Computed values

mBEEF gives the (110) Sr₂InSn surface (Fm-3m) (8.5 Å film) a vacuum work function of 3.37 eV.

PBEsol gives neutral v_Ag in LiSr₂AgO₄ (P4/mmm) (32-atom cell) a total magnetization of the cell of 3 μ_B and a largest atomic spin magnetic moment of 0.501 μ_B.

r²SCAN predicts that Ba₂ScBiO₆ (Fm-3m) has a lattice parameter along the a axis of 8.383 angstrom.

PBEsol+D3(BJ) gives a neutral B interstitial in Ba2CaMg3 (P4/mmm) (24-atom cell) an electronic DOS in a window of about ±0.4 eV centered on the Fermi energy of 0.921 states/eV per atom.

MS-B86bl gives neutral v_O (site 1 of 3) in Sr₂ZrTaO₆ (P-1) (30-atom cell) an electronic DOS in a window of about ±0.4 eV centered on the Fermi energy of 0.270 states/eV per atom.

PBEsol gives the (010) FeIr₃Zn₂ surface (Cmmm) (19.0 Å film) a mean distance to the closest neighbouring atom of 2.558 angstrom, a slab thickness d between the centres of the outermost atoms of 17.41 angstrom and a shortest interatomic distance d_min of 2.532 angstrom.

AM05 gives Zr_V in Nb₂VW (P4/mmm) (1 in 8) (remark: not the ground state; doubtful) an electronic DOS in a window of about ±0.4 eV centered on the Fermi energy of 1.230 states/eV per atom.

HSE06 predicts that Cl_O (2-fold site) in glaserite-type K₃YV₂O₈ (4.17% Cl) (remark: doubtful) has a theoretical widest gap in the density of states around EF of 2.923 eV.